First-principles data

BaZnGa2Cd (I-4m2, #119) | PET-MAD-S 1.6 (machine-learned potential) | volume: 23.5 Å³ per atom